{"compound": "TaAl3", "space_group": "I4/mmm, tetragonal", "system": "D022, uniaxial [100] tension under a fixed hydrostatic pressure of 8 GPa, all other stress components relaxed, stress and strain taken as increments from the hydrostatic state", "method": "r2SCAN", "strain enthalpy at 1% tensile strain [meV/atom]": 1.2, "strain enthalpy at 2.5% tensile strain [meV/atom]": 7.2, "strain enthalpy at 5% tensile strain [meV/atom]": 28.3, "strain enthalpy at 7.5% tensile strain [meV/atom]": 62.2, "strain enthalpy at 10% tensile strain [meV/atom]": 106.9, "strain enthalpy at 12.5% tensile strain [meV/atom]": 159.9}
{"compound": "NbAl3", "space_group": "I4/mmm", "system": "D022 structure, under a constant hydrostatic pressure of 4 GPa, in tension along [100], other stresses relaxed, stress and strain counted from the hydrostatic state", "method": "r2SCAN", "strain enthalpy at 1% tensile strain [meV/atom]": 1.1, "strain enthalpy at 2.5% tensile strain [meV/atom]": 7.0, "strain enthalpy at 5% tensile strain [meV/atom]": 27.4, "strain enthalpy at 7.5% tensile strain [meV/atom]": 60.0, "strain enthalpy at 10% tensile strain [meV/atom]": 103.3, "strain enthalpy at 12.5% tensile strain [meV/atom]": 155.4}